At the B3LYP level, ordered Ga$_{0.6}$Al$_{0.4}$P$_{0.8}$Sb$_{0.1}$As$_{0.1}$ (Pm) shows a calculated electronic band gap of 1.66 eV.
According to r2SCAN, the (11-20) surface of Na6AsBi (P-6m2) (7.9 Å film) (remark: doubtful: the gap is so narrow that the bands may be crossed or inverted) has a calculated E$_g$ (direct) of 0.116 eV.
According to HSE06, InAuLa (0 1 0) (Pnma) (9.6 Å thin film) has an ionization energy of 3.59 eV.
At the r2SCAN level, Pd$_2$Mn$_{12}$NiFe (Amm2) shows a mean density of states in a window of roughly ±0.4 eV centred on E$_F$ of 0.930 states/eV per atom, a DOS spin polarization near E$_F$ of 11.24 % and a maximum local spin moment of 3.345 μB.
According to PBEsol, PdBa$_2$Ge (R3m) has a calculated electronic band gap of 0.00 eV.
At the r2SCAN+rVV10 level, Hf2NbAl (P4/mmm) shows a mean density of states in a window of roughly ±0.4 eV centred on E$_F$ of 0.968 states/eV per atom.
According to WC, a 2D slab of ordered In$_{0.5}$Ga$_{0.5}$Se$_{0.75}$Te$_{0.25}$ (remark: doubtful) has an ionization energy of 5.89 eV.
According to HSE06, In$_4$Cu$_2$Au (C2/m) has a calculated electronic band gap of 0.00 eV.
According to MS0, Ca3Pd2 (P4/mbm) has a mean density of states in a window of roughly ±0.4 eV centred on E$_F$ of 0.432 states/eV per atom.
At the r2SCAN level, PdTe$_5$ (1 0 0) (P2/m) (15.3 Å thin film) shows a surface energy γ of 0.29 J m⁻².
At the r2SCAN level, Cu3Pd3Au6In4 (Fmmm) shows an E$_{form}$ of -0.24 eV/atom.
At the HSE06 level, a Ga substitutional on In (site 3 of 4) in AlIn$_4$ScN$_6$ (P3m1) (1 in every 16 substituted) shows a calculated widest gap in the density of states around E$_F$ of 1.720 eV and a calculated E$_{gap}$ (HOMO-LUMO) of 1.720 eV.